Simulation summary

Task: estimate the LDA result for Hf4TiSnS12 [P-1] (remark: doubtful: it includes the strain energy of another functional's geometry).
Answer: mixing energy relative to Hf₂SnS₆ and Hf₂TiS₆ in the C2/m structure 15.76 meV atom⁻¹